First-principles data

RPBE//rev-vdW-DF2 run on NbBr5 [Pnma] (remark: not checked against measurements) finished: enthalpy of formation (from solid Nb and Br₂ gas) = -0.9 eV atom⁻¹
r2SCAN run on HfZrO4 [Pc], Ga on Hf's site next to a vacancy of O, polar orthorhombic phase, Hf and Zr in alternate (001) planes, charge +1, on the O site with 2 Hf at 2.04 to 2.14 Å and 1 Zr at 2.17 Å (remark: such values missed their lab check, which had only other elements; the frozen core may make Hf's shifts 10 to 20% too large) finished: initial-state ΔBE(Hf 4f) vs. defect-free crystal (single atom at r = 3.1 Å from defect center) = 0.37 eV
PBEsol ΔSCF on r²SCAN+rVV10 geometries run on pristine (001) facet of C54-type TiSi2, C atom (bonded to 3 H and Si; one of 3 alike) of intact adsorbed SiMe3(NMe2), 0.64 nm⁻² coverage (remark: its lab check passed, but had no case like this; the thin slab distorts; the surface is metastable, as it has a lower form; a bond of the surface opens; the hole is probably overscreened in this small cell; a charge-transfer final state, so the main line may lie higher) finished: C 1s XPS peak position on a Fermi-referenced binding-energy scale calibrated with one measured line = 285.49 eV
r²SCAN+rVV10 run on polar o-phase (Pca21) ZrO2 (010) film with 4 layers of metal ions and vacuum on both sides, polar along c, both faces bare (remark: not checked against measurements) finished: distance between cation planes 1 and 2, counting inward from the surface (average of top and bottom faces) = 2.267 angstrom, distance between cation planes 2 and 3, counting inward from the surface (average of top and bottom faces) = 2.720 angstrom
r²SCAN with a full core hole run on InGaZnO4 (amorphous, quench rate = 3 K/ps), O atom (neighbours Ga at 1.90 Å (which has 4 O), Ga at 1.90 Å (4 O), Ga at 1.98 Å (4 O)), quenched structure 3, no defects, broadening of 1 eV, energy axis shifted so the ZnO peak matches experiment (remark: such values missed their lab check; a learned potential made the glass) finished: onset energy of the oxygen K-edge NEXAFS spectrum at the 0.25 Mb level = 532.79 eV, O K-edge XAS centroid (528–548 eV) = 538.51 eV, photon energy of the 1st of 2 absorption maxima at the oxygen K edge = 535.0 eV, absorption peak position E_peak at the O K edge (peak 2 of 2) = 536.7 eV
rev-vdW-DF2//r²SCAN+rVV10 run on bare Ru(0001), reaction OctPO3H2 → C8H18O3P* + H* (by C-H scission; OctPO3H2 = octylphosphonic acid), 1.57 nm² cell (remark: not checked against measurements) finished: reaction energy before product desorption, relative to the separated reactants, with the surface annealed = -2.19 eV
LC-ωPBE-D3(BJ)/SMD//B3LYP-D4 with no outer waters run on aqueous conversion of [Ag(C2O4)(H2O)2]⁻ (roughly tetrahedral, singlet, ligand bound by 2 carboxyl O) to [Ag(C2O4)(H2O)]⁻ (T-shaped, singlet, ligand bound by 2 carboxyl O), balanced by liquid water; ligand, in any protonation state: oxalate (remark: not checked against measurements) finished: standard Gibbs free energy change at 25 °C = 2.8 kJ mol⁻¹
HSE06 run on an N dangling bond (backed by two Si) with added H near the interface of Si2N2O on Si(001), 0.4 Å into the amorphous Si2N2O from interface 1 (remark: one site in one model; this method missed its lab check) finished: isotropic HFCC (29Si) of the atom with the largest spin population, charge state +1 = -56.2 MHz
r²SCAN+rVV10 run on HfCl4/β-Si3N4(10-10) (clean surface), non-dissociative adsorption, θ = 0.76 nm⁻² (remark: not checked against measurements; partly dissociated, with a bond stretched by over 18%; at best metastable, as a reacted form is lower in r2SCAN+rVV10) finished: adsorption energy E_ads (negative = exothermic) = -1.94 eV
r2SCAN run on amorphous Ga-Zn oxide (Ga:Zn = 1:2), O atom (bonded to 1 Ga and 2 Zn; 2.90 Å from the defect) at an O vacancy holding one H (charge -1; as H on metal; the missing O was bonded to 2 Ga and 1 Zn; nearest metals Ga at 1.6 Å, Ga at 1.7 Å, Zn at 2.1 Å, Zn at 2.6 Å and Zn at 3.5 Å) (remark: not checked against measurements; a learned potential made the glass; metals trap two of the electrons, and in HSE06 such forms are almost never as stable as charge +1; without the cell's charged background, about 0.2 eV higher per unit of positive charge; with the core hole its sign may differ) finished: O 1s binding energy shift without final-state effects, relative to the O average in the defect-free film = -0.28 eV, change in the atom's initial-state O 1s binding energy on introducing the defect = -0.17 eV
ωB97M-V//ωB97X-D3(BJ) run on dissociative electron ionisation of an isolated AlCl3(PH3) molecule into AlCl2(PH3)⁺, atomic chlorine and 2 outgoing electrons (remark: not checked against measurements) finished: E_th (thermochemical, 0 K) = 11.47 eV
r²SCAN + a Boltzmann size-effect model run on calcium palladium germanide Ca2Pd3Ge [No. 166], single-crystalline, (10-10) top surface, in-plane current with I ⟂ [-12-10], specularity parameter p = 0 at all surfaces (remark: not checked against measurements; its bulk resistivity comes from a calculation that missed its lab check) finished: thin-film resistivity at 295 K and 5 nm thickness = 19.8 μΩ-cm, thin-film resistivity at 295 K and 10 nm thickness = 14.5 μΩ-cm, thin-film resistivity at 295 K and 20 nm thickness = 11.6 μΩ-cm
rev-vdW-DF2 run on reaction Ti(N(CH3)2)(NH2)* → Ti(HN(CH3)2)(NH)* on N/Ti-terminated TiN(100) finished: stretched N-H bond length in the TS geometry (bond breaking) = 1.36 angstrom, d(N–H) at the transition state for the incipient bond = 1.37 angstrom, rigid-slab imaginary frequency at the first-order saddle point, given as a positive number = 1523 cm-1, net Bader charge of the adsorbate at the transition state = 0.09 e, zero-point energy correction to the forward activation energy = -0.15 eV
transition-state theory on optB88-vdW//r²SCAN+rVV10 (no better than guessing on published processes) run on clean TiN(100) vs. a-SiO2 with 4.1 OH/nm², initial uptake of tricarbonyl(trimethylenemethane)ruthenium after the inhibitor benzenethiol (100 Pa; a full layer wherever it stays), precursor supplied at 10 Pa (remark: r2SCAN+rVV10 missed its lab check on sticking probabilities; first steps on ideal surfaces, not a film's selectivity; one patch of a glass that a learned potential made; the limits are for a further step that takes 1 s or no time; the reference surface relaxed to a lower form; the slab has a lower form; this approach missed its lab check on selectivity; uptake on TiN(100) is rough) finished: lower bound on log₁₀(r_TiN(100)/r_SiO2) at 150 °C = -11.4, lower bound on log₁₀(r_TiN(100)/r_SiO2) at 250 °C = -9.5, lower bound on log₁₀(r_TiN(100)/r_SiO2) at 350 °C = -8.1, upper estimate of the log10 relative uptake rate, TiN (100) versus SiO2, at 150 °C = -8.6, upper estimate of the log10 relative uptake rate, TiN (100) versus SiO2, at 250 °C = -5.0, upper estimate of the log10 relative uptake rate, TiN (100) versus SiO2, at 350 °C = -2.2
HSE06 on r²SCAN+rVV10 geometries run on monoclinic (P21/c) Hf0.5Zr0.5O2 with Al on 12.5% of the cation sites and compensating vacancies on 3.12% of the O sites, clamped to the polar phase's (001) plane at -2% biaxial strain, in its own lowest orientation, one quasi-random Hf14Zr14Al4O62 cell (remark: not checked against measurements) finished: computed band-gap energy (counting any defect levels) = 5.4 eV
optB88-vdW//rev-vdW-DF2 run on SiBrCl3(ads) → SiCl3(ads) + Br(ads) on Si-terminated NbSi2(10-12) (remark: the same calculation in rev-vdW-DF2 missed its lab check) finished: E_TS − E_IS, with the adsorbed reactant as initial state = 0.39 eV, apparent activation energy relative to the gas-phase reactant = -0.16 eV
RPBE//r²SCAN+rVV10 run on bare rutile TiO2(110), etch step CH2F2(g) → CH2F (on 1 O and 1 Ti) + F (on 1 Ti) (CH2F2 breaking its C-F bond), 1.15 nm² cell (remark: not checked against measurements; sensitive to the slab's thickness) finished: activation energy from the adsorbed state = 1.50 eV, saddle-point energy relative to the separated reactants = 1.64 eV, E_a,rev = 2.51 eV, max_(i<j) (E_j − E_i) along the reaction path = 1.64 eV
CCSD(T)//ωB97X-D3(BJ) run on gas-phase electron-impact dissociative ionization ZrS + e⁻ → S⁺ + Zr + 2e⁻ (remark: not checked against measurements; some of this molecule's thresholds have a large triples correction; a ground state's spin is unsure; an atom's spin-orbit lowering may be too small) finished: E_th (thermochemical, 0 K) = 15.81 eV
r2SCAN run on silicon [No. 227], substitutional B on the Si site at the 30° Shockley partial dislocation, Burgers vector 1/6⟨112⟩, line along ⟨110⟩, glide plane (111), core structure: glide set, with its core atoms paired along the line, one defect per 15.4 Å of line finished: nearest-neighbour distance of B in the bulk, charge state -1 = 2.08 angstrom, Lowdin charge of B, bulk defect in charge state -1 = -0.76 e
r²SCAN+rVV10 run on (100) surface of β-ZrF4, reaction ZrH2* + F* + H2(g) → ZrH3* + HF(g) at a top Zr atom (originally bonded to 6 F), A = 1.54 nm² per surface cell (remark: not checked against measurements) finished: ligand-uptake reaction energy = 2.22 eV
r²SCAN+rVV10 run on epitaxial Ru strained to the in-plane lattice of Mo(100) (remark: this method missed its lab check on wetting; the slab's magnetism may be an artefact) finished: formation energy per atom of monolayer 1 relative to the unstrained bulk metal (negative = wetting) = -0.47 eV, layer 2 addition energy per atom, relative to the equilibrium bulk metal = 0.92 eV, layer 3 addition energy per atom, relative to the equilibrium bulk metal = 0.44 eV, change in surface free energy from the first ML at 0 K, with the metal chemical potential set to the bulk metal = -0.76 J m-2, E_b(1 ML) = (E_slab + N E_atom − E_ML/slab)/N = 7.14 eV, energy per atom to bury the first monolayer beneath the top substrate layer = 0.89 eV
RPBE//r²SCAN+rVV10 run on bulk solid phase of LiF [Fm-3m], etch reaction LiF(s) + 2 CO(g) → LiF(CO)2(g) (remark: only r2SCAN+rVV10 has a lab check's verdict) finished: ΔE_overall per atom removed = 1.78 eV
r²SCAN+rVV10//rev-vdW-DF2 run on bond-breaking step NH3* → NH2* + H* on fluorine-precovered molybdenum (110), 10.7 F nm⁻², lateral cell area: 1.12 nm² (remark: not checked against measurements; the layer has a lower arrangement that the search missed) finished: reaction energy E_rxn, non-interacting separate adsorbates = -0.53 eV
r2SCAN run on monoclinic HfO2 [P21/c], Mg on Hf's site, charge 0, C1 symmetry, atom: the defect's O, with 1 O, 2 Hf and 1 Mg as neighbours finished: maximum eigenvalue of the atom's 3×3 on-site Hessian block (all other atoms frozen) = 23.7 eV/Å², middle eigenvalue of the on-site force-constant matrix with all other atoms held fixed = 17.5 eV/Å², on-site force constant along the softest direction (all other atoms fixed) = 5.19 eV/Å²